Compound  Symmetry  Theory  Theoretical band gap [eV]
Cs2CuScI6  Fm-3m  DD-RSH-CAM with spin-orbit coupling  3.7